DFT results

## GeSiCSn (space group Pmm2), (010) face, film thickness 16.9 Å
HSE06 results
calculated band-gap energy: 0.0 eV